Formula & Symmetry & System & Method & Remark & Result \\
\hline
a single Fe adatom at a B step (with a triangular microfacet) of Rh(111) & - & - & PBEsol & the same calculation in r2SCAN+rVV10 missed its lab check on metal adatoms & adsorption energy at the base of the step, with respect to an isolated atom (negative means binding) -5.484 eV \\
bare, unpassivated (-111) surface of the monoclinic polymorph of ZrO2 & - & Zn atom (bonded to 2 C, and to 2 O of the surface) of intact adsorbed ZnEt2, adsorbate coverage of 0.75 per nm² & PBEsol ΔSCF on r²SCAN+rVV10 geometries & not checked against measurements & Zn 2p3/2 XPS shift relative to Zn bonded to 2 C in diethylzinc vapor -2.18 eV \\
B on Si's site with added H near the interface of pseudomorphic Si0.75Ge0.25 on Si(001) & - & z = 7.5 Å into Si, with z = 0 at interface 1 & HISS & one site in one model; not checked against measurements & final-minus-initial energy of the passivation reaction, exchanging atoms with molecular H2, at EF = Ev + Eg/2 of Si0.75Ge0.25 0.57 eV \\
HfSiO4 & I41/amd & Al on Si's site next to a vacancy of O, charge 0, spin 1/2, about Cs symmetry, nucleus: Hf with 8 O at 2.11 to 2.28 Å, 3.63 Å from the atom with the most spin & HSE06 & the isotropic part lacks core polarization & A_iso(¹⁷⁷Hf) 23.3 MHz; ¹⁷⁷Hf anisotropic hyperfine parameter b (A∥ = a + 2b) 1.40 MHz \\
β-Si3N4(0001) slab with 6.0 NH2 and 6.0 NH surface sites per nm² & - & reaction N-H* + N-Zr(C5H5)(NMe2)2* → (N)2Zr(C5H5)(NMe2)* + HNMe2 (later ligand exchange; following N-H* + ZrCp(NMe2)3 → N-Zr(C5H5)(NMe2)2* + HNMe2; the grafted Zr is bonded to one NH of the surface), in-plane supercell area of 1.50 nm² & r²SCAN+rVV10 & may be largely strain & zero-point energy correction to ΔE, products separated -0.03 eV \\
bare (110) surface of NiAl & - & ordered monolayer of the phosphonic acid C18H39O3P (R-PO(OH)2 → RPO3* + H2, R = octadecyl), Γ = 3.46 molecules nm⁻², 2/cell & r²SCAN+rVV10 on rev-vdW-DF2 geometries & not checked against measurements; the molecules pull a cation off the surface, and may etch it & reaction energy per molecule relative to the uncoated surface and gas-phase molecules (negative = favorable) -4.33 eV \\
Cl diffusion along the Σ3(112)[1-10] symmetric tilt GB in fcc Cu & - & - & PBEsol & the same calculation in r2SCAN missed its lab check & excess energy of Cl on a substitutional site over the most favorable Cl configuration there 0.00 eV; energy of the Cl–vacancy complex on Cu sites above the most stable Cl configuration there 0.33 eV; ΔE_int for Cl (interstitial or interstitialcy, relative to the most stable Cl state there) 0.71 eV \\
magnesium aluminium oxide spinel & - & cobalt at an interstitial site (Co_i) & G0W0 from r²SCAN + r²SCAN relaxation energies & a lower state may be missing; less sure for a partly filled d or f shell; an unsure finite-size correction; the carriers may be the host's own; a charge may not be stable; the host's gap may be too narrow; not converged with the cell's size; not checked against measurements & (4+/3+) transition level above the valence band 0.81 eV \\
bare Ta(110) slab & - & Al atom (in C5H12AlO; bonded to O and 2 C, and to 2 Ta of the surface) of reacted AlMe2(OiPr) (split into C5H12AlO (on Ta) and H (on Ta)), adsorbate coverage of 0.81 per nm² & PBEsol ΔSCF on r²SCAN+rVV10 geometries & not checked against measurements; other products may be lower & core-level Al 2p3/2 binding-energy shift (relative to Al bonded to O and 2 C in gaseous AlMe2(OiPr), after adding the adsorbate-free surface's work function) -1.62 eV \\
amorphous In-Zn oxide (In:Zn = 1:1) & - & Zn atom (neighbours O at 1.98, 1.99 and 2.08 Å; H at 1.62 Å; nearest metal Zn at 2.73 Å; 1.62 Å from the defect) at an O vacancy holding two H (charge 0; as two H on metals; the missing O was bonded to 2 In and 2 Zn; nearest metals Zn at 2.0 Å, In at 2.1 Å, Zn at 2.5 Å, In at 2.7 Å and In at 3.4 Å) & r²SCAN ΔSCF & not checked against measurements; a learned potential made the glass; the structure isn't a minimum in HSE06 & EB(Zn 2p) − ⟨EB(Zn 2p, defect-free film)⟩ 0.14 eV \\
gas-phase dissociative ionization e⁻ + P(SiMe3)Cl2 → PCl2⁺ + SiMe3 + 2 e⁻ & - & - & ωB97M-V//ωB97X-D3(BJ) & not checked against measurements & 0 K thermochemical threshold energy 11.48 eV \\
cubic molybdenum (Mo) & Im-3m, no. 229 & Pb impurity on the (110) surface, surface: vicinal (5 4 -1) (no reconstruction), step-edge direction: [1-11], terrace width: 11.5 Å, coverage: 1 Pb per 8.1 Å of step, reference: Pb substituted for top-layer Mo at mid-terrace & PBEsol & not checked against measurements & site energy of the solute embedded in the step edge in place of one molybdenum atom -0.29 eV; energy of the adatom site at the step, with the extra Mo atom at its bulk chemical potential -0.27 eV; energy of the terrace adatom site, with the extra Mo atom at its bulk chemical potential 0.45 eV \\